Computed values

| Formula | Space group | System | Functional | d_min(H–Ge), q = +1 [angstrom] | off-center displacement of H (charge state +1) [angstrom] | d_min(H–Ge), q = -1 [angstrom] | off-center displacement of H (charge state -1) [angstrom] |
|---|---|---|---|---|---|---|---|
| Ge4SSe3 | P-1, #2 | H_S defect, ordered alloy | HSE | 1.79 | 0.94 | 1.60 | 1.06 |